When a dilute substitutional O impurity at the B site (OB) in B4CaCo4La (space group P4/mmm) is calculated with r2SCAN meta-GGA, the heat of solution ΔH_sol at the solubility limit is 4.44 eV and the solute misfit volume is -3.9 Å³ per solute atom.
When a dilute P solute in TbRhZn (space group Pnma) is calculated with r2SCAN meta-GGA (remark: it replaces Rh), the heat of solution ΔH_sol at the solubility limit is 0.93 eV and the solute misfit volume is 1.3 Å³ per solute atom.
When a dilute Ga solute in Ti3AlC (space group Pm-3m) is calculated with r2SCAN meta-GGA (remark: it replaces Al), the heat of solution ΔH_sol at the solubility limit is 0.27 eV, the solute misfit volume is -1.1 Å³ per solute atom and the vacancy–solute binding energy at the most strongly binding neighbor site is 0.12 eV.
When a dilute Bi solute in V2AlC MAX phase (space group P63/mmc) is calculated with r2SCAN meta-GGA (remark: it replaces Al), the heat of solution ΔH_sol at the solubility limit is 1.30 eV and the solute misfit volume is 7.1 Å³ per solute atom.
We ran r2SCAN meta-GGA on a dilute Sc solute in Ni3Sn4 (space group C2/m) (remark: it replaces Sn) and found that its heat of solution ΔH_sol at the solubility limit is 0.48 eV and its solute misfit volume is -0.4 Å³ per solute atom.
When the dilute limit of As doping in base-centered orthorhombic (BCO) NiTi is calculated with r2SCAN meta-GGA (remark: it replaces Ni), the heat of solution ΔH_sol at the solubility limit is 1.20 eV and the solute misfit volume is 5.0 Å³ per solute atom.
When a dilute Ge solute in Co2FeAl (space group Fm-3m) is calculated with r2SCAN meta-GGA (remark: it replaces Al), the heat of solution ΔH_sol at the solubility limit is -0.27 eV and the solute misfit volume is 0.9 Å³ per solute atom.
We ran r2SCAN meta-GGA on a dilute Mo solute in CaZn2 (space group P63/mmc) (remark: it replaces Zn) and found that its heat of solution ΔH_sol at the solubility limit is 1.61 eV, its solute misfit volume is 3.8 Å³ per solute atom and its solute magnetic moment is 1.6 μ_B.